Simulation summary

amorphous oxide of In and Ga in the atomic ratio 3:1, In atom (bonded to 6 O; 3.60 Å from the defect) at an O vacancy holding two H (charge 0; as two H on metals; the missing O was bonded to 3 In; nearest metals In at 1.9 Å, In at 2.1 Å, In at 2.1 Å, In at 3.7 Å and In at 3.7 Å)
functional: r2SCAN
remark: such values missed their lab check, which had only other elements; a learned potential made the glass
¹¹⁵In nuclear quadrupole coupling constant (C_Q): 158 MHz
asymmetry η$_{Q}$ of the quadrupole coupling tensor: 0.79

non-crystalline InGaZnO$_{4}$, In atom (with a share of the trapped electrons; neighbours O at 2.09, 2.19, 2.24, 2.42 and 2.45 Å; nearest metal Zn at 2.76 Å; 4.7 Å from the defect) at interstitial H (charge -1; as a hydroxyl; nearest metals Zn at 2.4 Å, Ga at 2.5 Å, Ga at 2.7 Å, Zn at 2.9 Å and Zn at 2.9 Å)
functional: r2SCAN
remark: such values missed their lab check, which had only other elements; a learned potential made the glass; it may ionize in a larger cell; metals trap two of the electrons, and in HSE06 such forms are almost never as stable as charge +1; the sign means little, as η is near 1
¹¹⁵In nuclear quadrupole coupling constant (C_Q): 126 MHz
asymmetry η$_{Q}$ of the quadrupole coupling tensor: 0.97